| formula | symmetry | case | functional | remark | result |
|---|---|---|---|---|---|
| beta-Ga2O3 | - | (V(Ga) + Zr(Ga)) complex, first Ga site 4-coordinate by O, mean 1.84 Å, second Ga site 4-coordinate by O, mean 1.84 Å, spin-only moments 2 μB (charge 0) and 1 μB (charge -1) | r²SCAN | it has rearranged away from the named sites; one charge is never the lowest (negative U); the host also self-traps holes; such energies were too low in their lab check | vertical photoionisation energy for hole release from charge state 0 1.85 eV |
| [Pd(CH3N5)(OH)(H2O)2]⁺(aq) + CH2N5⁻(aq) ⇌ [Pd(CH2N5)(CH3N5)(OH)(H2O)](aq) + H2O | - | ligand, in any protonation state: 5-aminotetrazolate | ωB97M-V/C-PCM//B3LYP-D4 with no outer waters | the same calculation in ωB97M-V/SMD missed its lab check | base-10 logarithm of the binding constant K at 25 °C 13.0 |
| In-Ga-O in the amorphous phase (In:Ga at. ratio 1:5) | - | Ga atom (bonded to 4 O; 2.52 Å from the defect) at interstitial H (charge +1; as a hydroxyl; nearest metals Ga at 2.5 Å, In at 2.6 Å, Ga at 2.6 Å, In at 2.6 Å and Ga at 2.7 Å) | r²SCAN | not checked against measurements; a learned potential made the glass; without the cell's charged background, about 0.2 eV higher per unit of positive charge; with the core hole its sign may differ | Ga 1s XPS binding energy shift (initial-state approximation) referenced to the mean of all Ga sites in the defect-free film 0.50 eV; initial-state Ga 1s core-level binding energy shift relative to the same atom in the defect-free structure 0.15 eV |
| α-cristobalite SiO2(101) with 4.9 single silanols per nm² | - | N atom (in a molecule with no bond to the surface; bonded to 3 C and Al) of intact adsorbed AlH3(NMe3), coverage 0.61 per nm² | HSE06 ΔSCF on r2SCAN+rVV10 geometries | not checked against measurements | core-level N 1s binding-energy shift (relative to N bonded to 3 C and Al in gaseous AlH3(NMe3)) 0.20 eV |
| Mo1 P1 | P-6m2, hexagonal | structure type WC, tensile axis ∥ [0001], other σij = 0 | r²SCAN | past the first instability in r2SCAN | [2-1-10] lateral strain at a longitudinal tensile strain of 32.5% -10.4 %; [2-1-10] lateral strain at a longitudinal tensile strain of 35% -10.9 %; [2-1-10] lateral strain at a longitudinal tensile strain of 37.5% -11.5 %; [2-1-10] lateral strain at a longitudinal tensile strain of 40% -12.1 %; [2-1-10] lateral strain at a longitudinal tensile strain of 42.5% -12.6 % |
| GaSb (F-43m) with S replacing 3.12% of the Sb atoms (5.5×10²⁰ cm⁻³) | - | periodic dopant array, charge state q = 0, cell fixed to the undoped r2SCAN+rVV10 lattice, no SOC | LAK on r2SCAN geometries | not checked against measurements; the sampled k-points may miss some valleys | EF − EC (undoped host with the same number of electrons in jellium) 0.462 eV |
| thermal ALD of rhodium on Rh(111) with RhH(PF3)4 as the precursor, followed by O3 and then H2 | - | doses: 10 Pa for 2 s then 100 Pa for 10 s then 100 Pa for 10 s, with 5 s purges | a mean-field microkinetic model on r2SCAN+rVV10//rev-vdW-DF2 (worse than guessing on published processes) | this model missed its lab check; the slab's lower magnetic state isn't used; self-limited growth; the precursor alone deposits more if its residues can form a compound; not yet steady; growth that counts as self-limited may still rise with the dose | net growth per cycle (GPC) of Rh at 300 °C 0.68 atoms/nm² |
| Mg1 O1 | Fm-3m, cubic | Re(Mg) center, ground-state configuration in each charge state | DD-r2SCAN | not checked against measurements | defect relaxation volume for q = 0 3.8 Å3 |
| carbon substituted for silicon near the interface of SiO2 with the (1-100) face of 4H-SiC | - | in 4H-SiC at 1.3 Å from interface 2, a (3C, 1O)-coordinated site | r²SCAN | one site in one model; one charge is only metastable; includes a wider rearrangement of the stack; its rebonding leaves an atom further out short of a bond; the same calculation in HSE06 missed its lab check | ε(+2/+1) − E_VBM, 4H-SiC -1.65 eV |
| TiN thermal ALD with alternating TiI4 and N2H4 pulses, TiI4 first, on TiN(100) with mixed N–Ti termination | - | doses: 10 Pa for 2 s then 100 Pa for 10 s, with 5 s purges | a mean-field microkinetic model on rev-vdW-DF2 (worse than guessing on published processes) | this model missed its lab check; the model lacks some of a nitride's states, so a lack of growth may be false; whether it grows is reversed if a metal atom can join or leave the film with one halogen; no growth of TiN; that may be false, as this functional puts deposition too far uphill | net growth per cycle (GPC) of N at 100 °C 0.00 atoms/nm²; net growth per cycle (GPC) of Ti at 100 °C 0.00 atoms/nm²; net growth per cycle (GPC) of N at 200 °C 0.00 atoms/nm²; net growth per cycle (GPC) of Ti at 200 °C 0.00 atoms/nm²; net growth per cycle (GPC) of N at 300 °C 0.00 atoms/nm²; net growth per cycle (GPC) of Ti at 300 °C 0.00 atoms/nm² |
| beta-Si3N4 | P63/m | Hf on Si's site next to a vacancy of N, on the N site with 3 Si neighbours at a mean 1.73 Å, net spin 0 μB at charge +1 and 1 μB at charge 0 | HSE | such energies were too low in their lab check | vertical PL energy, conduction band electron captured by the defect at q = +1 2.74 eV; vertical optical ionization energy, electron to the conduction band, initial charge state 0 4.45 eV; classical (Franck-Condon) emission energy for radiative hole capture at charge 0 1.31 eV; vertical photoionisation energy for hole release from charge state +1 3.02 eV |
| reaction Ni(cyclo[CCHCHCHCH])(Cp)* → Ni(Cp)* + cyclo[CCHCHCHCH]* on Al-terminated Ni2Al3(10-11) | - | - | harmonic transition-state theory on RPBE//rev-vdW-DF2 | the barrier may be too low, as DFT didn't follow the whole path | log10(kf/s⁻¹) at 200 °C 10.6; log10(kf/s⁻¹) at 300 °C 11.2; log10(kf/s⁻¹) at 400 °C 11.6; base-10 logarithm of the per-site reverse rate constant in s⁻¹ at 300 °C and unit coverages 2.7 |